Calculated properties

AlNi3Y2 (P6_3/mmc) by DFT-r2SCAN => number of 4d electrons per yttrium atom in filled states 2.3, yttrium 4d band centre (filled states only, Fermi level at zero) -2.35 eV, number of 3d electrons per nickel atom in filled states 8.8, nickel 3d band centre (filled states only, Fermi level at zero) -1.97 eV, number of 3p electrons per aluminum atom in filled states 2.5, aluminum 3p band centre (filled states only, Fermi level at zero) -2.83 eV
ZnIr5Mg2P2 (P4/mbm) by DFT-r2SCAN => number of 5d electrons per iridium atom in filled states 8.2, iridium 5d band centre (filled states only, Fermi level at zero) -3.35 eV, number of 3d electrons per zinc atom in filled states 9.9, zinc 3d band centre (filled states only, Fermi level at zero) -7.52 eV, number of 3p electrons per phosphorus atom in filled states 3.5, phosphorus 3p band centre (filled states only, Fermi level at zero) -6.79 eV
C12H15NOS (P-1) by r2SCAN+rVV10 => number of 2p electrons per carbon atom in filled states 2.8, DOS-weighted average of E − E_VBM over occupied C 2p states -5.39 eV, number of 1s electrons per hydrogen atom in filled states 0.6, DOS-weighted average of E − E_VBM over occupied H 1s states -5.98 eV, number of 2p electrons per oxygen atom in filled states 4.7, DOS-weighted average of E − E_VBM over occupied O 2p states -3.61 eV
CrAg2F7 (C2/c) by r2SCAN+U => number of 4d electrons per silver atom in filled states 9.6, DOS-weighted average of E − E_VBM over occupied Ag 4d states -1.68 eV, number of 3d electrons per chromium atom in filled states 3.7, DOS-weighted average of E − E_VBM over occupied Cr 3d states -3.78 eV, number of 2p electrons per fluorine atom in filled states 5.6, DOS-weighted average of E − E_VBM over occupied F 2p states -3.84 eV
C13H18N2O5 (P-1) by r2SCAN+rVV10 => number of 2p electrons per carbon atom in filled states 2.7, DOS-weighted average of E − E_VBM over occupied C 2p states -4.62 eV, number of 1s electrons per hydrogen atom in filled states 0.7, DOS-weighted average of E − E_VBM over occupied H 1s states -5.14 eV, number of 2p electrons per oxygen atom in filled states 4.7, DOS-weighted average of E − E_VBM over occupied O 2p states -3.46 eV
Ga7Pd2Mg3 (C2/c) by DFT-r2SCAN => number of 4d electrons per palladium atom in filled states 9.3, palladium 4d band centre (filled states only, Fermi level at zero) -4.20 eV, number of 4s electrons per gallium atom in filled states 1.2, gallium 4s band centre (filled states only, Fermi level at zero) -6.53 eV, number of 4p electrons per gallium atom in filled states 2.4, gallium 4p band centre (filled states only, Fermi level at zero) -3.65 eV
MnCoAs2 (Pmc21) by DFT-r2SCAN => number of 4p electrons per arsenic atom in filled states 3.7, arsenic 4p band centre (filled states only, Fermi level at zero) -4.25 eV
Ni2CuGa2 (P4/mbm) by DFT-r2SCAN => number of 3d electrons per nickel atom in filled states 8.9, nickel 3d band centre (filled states only, Fermi level at zero) -2.06 eV, number of 3d electrons per copper atom in filled states 9.8, copper 3d band centre (filled states only, Fermi level at zero) -2.92 eV, number of 4s electrons per gallium atom in filled states 1.2, gallium 4s band centre (filled states only, Fermi level at zero) -7.54 eV